First-principles data

Crystal & Case & Functional & Remark & Result \\
\hline
silanol-terminated SiO$_{2}$ (α-cristobalite, (101) face) with 4.9 single ≡Si–OH sites per nm² & C atom (in a molecule with no bond to the surface; bonded to 3 H and O; one of 3 alike) of intact adsorbed SiPh(OMe)3, coverage 0.61 × 10¹⁴ cm⁻² & r2SCAN on r2SCAN+rVV10 geometries & - & Bader atomic charge q(C) in the electronic ground state 0.51 e; Q$_{Bader}$ of C (final state, incl. core-hole charge) -0.57 e; ΔN$_{Bader}$ of the adsorbate (core-hole state minus ground state, overestimates charge transfer) 0.05; difference between the highest and lowest initial-state C 1s shifts of like atoms 0.19 eV \\
bare Mo(110) slab & C atom (bonded to 3 H and In; one of 2 alike) of intact adsorbed InMe3, coverage 0.89 × 10¹⁴ cm⁻² & r2SCAN on r2SCAN+rVV10 geometries & partly dissociated, with a bond stretched by over 18%; at best metastable, as a reacted form is lower & Bader atomic charge q(C) in the electronic ground state -0.36 e; Q$_{Bader}$ of C (final state, incl. core-hole charge) -1.19 e; ΔN$_{Bader}$ of the adsorbate (core-hole state minus ground state, overestimates charge transfer) 0.57 \\
1 ML H(fcc)/Ru(0001) & C atom (in C5H9N2, which has no bond to the surface; bonded to 3 H and N; one of 2 alike) of reacted 1,3-dimethylimidazol-2-ylidene (turned into C5H9N2 (with H from the slab, with no bond to the surface)), coverage 0.99 × 10¹⁴ cm⁻² & r2SCAN on r2SCAN+rVV10 geometries & other products may be lower; the hole is probably overscreened in this small cell; a charge-transfer final state, so the main line may lie higher & Q$_{Bader}$ of C (final state, incl. core-hole charge) -0.77 e; ΔN$_{Bader}$ of the adsorbate (core-hole state minus ground state, overestimates charge transfer) 0.60 \\
hydroxylated monoclinic HfO2(-111), with 2.3 terminal OH and 2.3 bridging OH per nm² & C atom (bonded to 3 H and In, and to Hf of the surface) of intact adsorbed InMe3, coverage 0.76 per nm² & r2SCAN on r2SCAN+rVV10 geometries & - & Bader atomic charge q(C) in the electronic ground state -0.45 e; Q$_{Bader}$ of C (final state, incl. core-hole charge) -1.23 e; ΔN$_{Bader}$ of the adsorbate (core-hole state minus ground state, overestimates charge transfer) 0.24 \\
hydroxylated α-Al2O3(0001), with 15.3 bridging OH per nm² & C atom (in C12H30HfN3; bonded to 2 H, N and C; one of 6 alike) of the adsorbed product of the step O-H* + Hf(NEt2)4 → O-Hf(NEt2)3* + HNEt2, coverage 0.73 per nm² & r2SCAN on r2SCAN+rVV10 geometries & the product may have lower forms & Bader atomic charge q(C) in the electronic ground state 0.33 e; Q$_{Bader}$ of C (final state, incl. core-hole charge) -0.74 e; ΔN$_{Bader}$ of the adsorbate (core-hole state minus ground state, overestimates charge transfer) 0.13; difference between the highest and lowest initial-state C 1s shifts of like atoms 0.39 eV \\